DFT (r2SCAN) run on trigonal GaO3Si in P-31m, trigonal finished: E_f = -2.3 eV/atom